Simulation summary

Crystal, Symmetry, System, Method, Remark, ²⁹Si isotropic hyperfine coupling constant [MHz], ²⁹Si anisotropic hyperfine parameter b (with A∥ = a + 2b) [MHz]
4H-SiC, -, "Be(Si)-Ti(Si), 4H polytype, charge -1, spin 1/2, on the hexagonal site of Si and the quasi-cubic site of Si, about C1 symmetry, nucleus: Si with 4 C at 1.86 to 1.90 Å, 1.86 Å from the atom with the most spin, the 3rd highest in isotropic coupling's size of 3 such", DFT-HSE06, the isotropic part lacks core polarization, 24.4, 0.66
diamond cubic Si, Fd-3m, "Bi on Si's site next to C on Si's site, charge 0, spin 1/2, about C3v symmetry, nucleus: Si with 3 Si at 2.33 to 2.34 Å and 1 Bi at 2.65 Å, 4.42 Å from the atom with the most spin, mean of 3 alike", DD-PBE0 on HSE06 geometries, the isotropic part lacks core polarization, -18.1, -8.26
β-Si3N4, -, "point defect Se(N), charge +2, spin 1/2, on the N site with 3 Si at a mean 1.73 Å, about C3h symmetry, nucleus: Si with 3 N at 1.68 to 1.69 Å and 1 Se at 2.25 Å, 2.25 Å from the atom with the most spin, mean of 3 alike", DD-PBE0 on HSE06 geometries, the isotropic part lacks core polarization, 9.16, 0.46